DFT results

Q: What does r2SCAN give for orthorhombic HgSiSe3 (Pnma)?
A: The G-modulus is 11 GPa and the Young's modulus E is 26 GPa.

Q: What does r2SCAN give for the (130) facet of orthorhombic YNi4Ru (Cmmm)?
A: The surface formation energy is 2.12 J m-2.